At the r2SCAN level, HfZr2SnC4 (P3m1, no. 156) shows an atomic volume of 16.2 Å^3/atom. At the LAK level, HfZrRh2As2 (R3m, no. 160) shows a theoretical energy gap of 1.16 eV. At the PBEsol level, Cs2HgSnS4 (C2, no. 5) shows a total (electronic + ionic) dielectric constant of 12.5. According to HSE12s, SrHgF4 (P4/mmm, no. 123) (on the lattice of CaHgF4) has a theoretical energy gap of 5.00 eV. At the WC level, LaY2Cu (P4mm, no. 99) shows a formation enthalpy of -0.01 eV per atom. According to MACE-MPA-0 (machine-learned potential), Y2TeH4 (R-3m, no. 166) has an atomic volume of 14.0 Å^3/atom. According to PBEsol+D3(BJ), LiK2BiCl6 (R3, no. 146) (remark: doubtful) has a theoretical energy gap of 3.63 eV. At the LDA level, Zn4SeS2Te (I-4, no. 82) shows a theoretical energy gap of 1.26 eV. At the PBEsol level, D022 Ni3Al shows a lowest optical phonon frequency at Γ (imaginary shown as negative) of 201.1 cm^-1. According to TM, Sb2S2Te (R3m, no. 160) (remark: doubtful: it includes the strain energy of another functional's geometry) has a formation enthalpy of -0.24 eV per atom. At the r2SCAN level, Ga2Al2PSb3 (Pmm2, no. 25) shows a reciprocal of the direction-averaged inverse hole effective mass of 0.274 m_0. According to mBJ, Cs2Al2As2S (C2/m) has a reciprocal of the direction-averaged inverse hole effective mass of 0.659 m_0.